Calculated properties

Q: What does PBE give for FeCo2Ni (Pmm2)?
A: The N(E) within ~0.4 eV of EF is 1.065 states/eV per atom, the spin polarization around the Fermi energy is -41.64 % and the maximum atom-resolved spin moment is 2.463 Bohr magnetons.

Q: What does LDA give for As substituting for Si in CoNi3Si8 (Pm-3m) (12.5% As)?
A: The N(E) within ~0.4 eV of EF is 0.271 states/eV per atom.

Q: What does PBE+D3(BJ) give for a neutral Ta-site vacancy (site 3 of 3) in ordered Ta0.75Nb0.25S2 (Pmm2) (supercell of 24 atoms) (remark: doubtful)?
A: The N(E) within ~0.4 eV of EF is 0.609 states/eV per atom.

Task: estimate the r2SCAN result for NbSi2 (P3112).
Answer: N(E) within ~0.4 eV of EF 0.303 states/eV per atom

Task: estimate the PBE result for rock-salt ZrC.
Answer: N(E) within ~0.4 eV of EF 0.155 states/eV per atom

Q: What does WC give for Co3NiSi4 (R3)?
A: The N(E) within ~0.4 eV of EF is 0.352 states/eV per atom.

Task: estimate the rev-vdW-DF2 result for Mo substituting for W (site 2 of 2) in WSiC2 (P3m1) (1 in 8) (remark: doubtful: the cells may differ in a second way, such as a distortion that only some of them made, so their differences needn't come from the stated change).
Answer: N(E) within ~0.4 eV of EF 0.363 states/eV per atom

Task: estimate the PBEsol result for TiCrC2 (R-3m).
Answer: N(E) within ~0.4 eV of EF 0.558 states/eV per atom

Task: estimate the optB88-vdW result for C15 NbCo2 (Fd-3m).
Answer: N(E) within ~0.4 eV of EF 1.592 states/eV per atom and maximum atom-resolved spin moment 0.001 Bohr magnetons

Q: What does revPBE give for Ta on the Zr site in Zr4Co7Ge6 (Im-3m) (1-in-8 replacement)?
A: The N(E) within ~0.4 eV of EF is 0.577 states/eV per atom.

Q: What does PBEsol give for WCrAl10 (P312)?
A: The N(E) within ~0.4 eV of EF is 0.250 states/eV per atom.

Q: What does LAK give for Sn2Si4C5Ge (Cm)?
A: The N(E) within ~0.4 eV of EF is 0.093 states/eV per atom.

Task: estimate the PBEsol result for PtCo2Ni (P3m1).
Answer: N(E) within ~0.4 eV of EF 0.995 states/eV per atom, spin polarization around the Fermi energy -57.27 % and maximum atom-resolved spin moment 1.752 Bohr magnetons

Task: estimate the optB88-vdW result for NbMoSe2Te2 (P-6m2) (remark: doubtful).
Answer: N(E) within ~0.4 eV of EF 0.495 states/eV per atom

Q: What does optB88-vdW give for PdSb2 (Pa-3)?
A: The N(E) within ~0.4 eV of EF is 0.335 states/eV per atom.

Q: What does PBEsol give for Ti2CN (P4/mmm)?
A: The N(E) within ~0.4 eV of EF is 0.301 states/eV per atom.

Task: estimate the optB88-vdW result for Ti3VSi4 (Pmmm).
Answer: N(E) within ~0.4 eV of EF 0.642 states/eV per atom

Task: estimate the LDA result for Al on the Ga site in Li2AuGa (F-43m) (1-in-8 replacement).
Answer: N(E) within ~0.4 eV of EF 0.304 states/eV per atom

Task: estimate the r2SCAN+D3(BJ) result for P on the Se site in 1T-PtSe2 (P-3m1) (16.7% P substitution) (remark: doubtful: the average over energy may be far from the value at the Fermi level itself, and can even change the other way).
Answer: N(E) within ~0.4 eV of EF 0.226 states/eV per atom

Q: What does PBEsol give for Sb on the Ni site in NiAl2O4 spinel (1-in-4 replacement)?
A: The N(E) within ~0.4 eV of EF is 0.311 states/eV per atom, the spin polarization around the Fermi energy is -98.61 %, the net μ_spin per cell is 5 Bohr magnetons and the maximum atom-resolved spin moment is 1.383 Bohr magnetons.

Q: What does PBEsol give for Co3V2Si4 (P-3m1)?
A: The N(E) within ~0.4 eV of EF is 0.496 states/eV per atom.

Task: estimate the r2SCAN+D3(BJ)-ATM result for a neutral O interstitial in W2Ta3 (Fmmm) (35-atom cell).
Answer: N(E) within ~0.4 eV of EF 0.696 states/eV per atom

Q: What does RPBE give for Si on the Sb site in Ni3Sn2Sb2 (C2/m) ((001) biaxial strain ε∥ = -1% (ordered-cell indexing), 10% Si)?
A: The N(E) within ~0.4 eV of EF is 0.440 states/eV per atom.

Q: What does revPBE+D3(BJ) give for Al (Fm-3m)?
A: The N(E) within ~0.4 eV of EF is 0.392 states/eV per atom, the VRH shear modulus G is 40.53 GPa, the Young's modulus (Voigt–Reuss–Hill average) is 106.1 GPa, the C11 is 135.5 GPa, the C12 is 71.32 GPa and the C44 is 47.36 GPa.
Experiment gives it a shear modulus of 25.5 GPa (293 K, 99.99% purity), a Young's modulus of 70.6 GPa, a C11 of 108 GPa (fcc, single crystal, 298 K), a C12 of 60.8 GPa (fcc, single crystal) and a C44 of 28.34 GPa (single crystal, 298 K).

Q: What does WC give for AlB2-type TaB2 (P6/mmm) (at a (0001) biaxial strain of +0.75%)?
A: The N(E) within ~0.4 eV of EF is 0.322 states/eV per atom.

Task: estimate the LDA result for As on the Se site in pyrite PdSe2 (6.25% As substitution).
Answer: N(E) within ~0.4 eV of EF 0.545 states/eV per atom

Q: What does PBEsol give for Sb on the Ge site in Pt3GeSi (Cmcm) (1-in-6 replacement)?
A: The N(E) within ~0.4 eV of EF is 0.320 states/eV per atom.

Q: What does PBE give for Lu3Pt3InSn2 (Amm2)?
A: The N(E) within ~0.4 eV of EF is 0.434 states/eV per atom and the alloy formation enthalpy from the P-62m parent compounds LuPtSn and LuPtIn is -1.110 meV/atom.

Task: estimate the revPBE result for TiGeSi2C2Sn2 (P3m1).
Answer: N(E) within ~0.4 eV of EF 0.391 states/eV per atom, spin polarization around the Fermi energy 37.36 % and maximum atom-resolved spin moment 2.102 Bohr magnetons

Q: What does PBEsol give for HfGe (P-3m1)?
A: The N(E) within ~0.4 eV of EF is 0.618 states/eV per atom.

Q: What does r2SCAN+rVV10 give for a neutral Al-site vacancy (next to 10 Al and 2 Mo) in MoAl5 (R-3c) (supercell of 48 atoms)?
A: The N(E) within ~0.4 eV of EF is 0.192 states/eV per atom.

Task: estimate the PBEsol result for Si7C3Ge4 (R3m).
Answer: N(E) within ~0.4 eV of EF 0.135 states/eV per atom